First-principles data

| Compound | Symmetry | Theory | Result |
|---|---|---|---|
| cadmium indium iodide (CdIn₄I₆) | P4/mnc | r2SCAN+rVV10 | principal EFG component Vzz at the Cd site -6.71 ×10²¹ V/m²; asymmetry parameter η of the Cd EFG tensor 0.00; principal EFG component Vzz at the In site 1.57 ×10²¹ V/m²; asymmetry parameter η of the In EFG tensor 0.68; modulus of the indium nuclear quadrupole coupling e²Qq/h 29.4 MHz; highest pure quadrupole resonance frequency of indium 4.71 MHz |
| potassium calcium yttrium bromide (KCaYBr₆) | P3̄1c | r2SCAN+rVV10 | principal EFG component Vzz at the K site 0.053 ×10²¹ V/m²; asymmetry parameter η of the K EFG tensor 0.00; modulus of the potassium nuclear quadrupole coupling e²Qq/h 0.077 MHz; highest pure quadrupole resonance frequency of potassium 0.039 MHz; principal EFG component Vzz at the Ca site 0.20 ×10²¹ V/m²; asymmetry parameter η of the Ca EFG tensor 0.00 |